DFT results

Formula	Space group	Case	Functional	Result
Ca4YIn5 (110)	P4/mmm	5.4 Å thick	GGA-PBEsol	electronic DOS in a window of about ±0.2 eV centered on the Fermi energy 0.839 states/eV per atom
TiW	Cmme	(110) surface, 3.9 Å film	PET-OMAD-S (machine-learned potential)	E_surf 2.72 J/m²
PtAg3	I4/mmm	-	GGA-PBEsol	c13 139.9 GPa; c33 181.3 GPa; c44 69.24 GPa; Poisson's ratio νH in the Hill approximation 0.370; longitudinal sound velocity vl (polycrystalline) 3.978 km/s; polycrystalline transverse sound velocity 1.806 km/s
LaAuIn	-	thin (001)-oriented layer, approximately 12 Å thick, indexed in the ordered unit cell, with Sr on the outermost La sites	HISS+SOC	electronic DOS in a window of about ±0.2 eV centered on the Fermi energy 0.564 states/eV per atom
Co2CuAl2 (110)	I4/mmm	8.0 Å thick	vdW-DF2	vacuum work function 4.48 eV
marcasite-type RuN2	-	substitutional Au impurity at the Ru site, substituted fraction x = 1/8	r2SCAN+rVV10	ΔE_sub 2.48 eV
Pd5Te (010)	C2/m	7.9 Å thick	MS-B86bl	electronic DOS in a window of about ±0.2 eV centered on the Fermi energy 0.694 states/eV per atom
Hf3TaMn4 (110)	P4/mmm	10.9 Å thick	GGA-PBEsol	magnetization M 0.52 μB per atom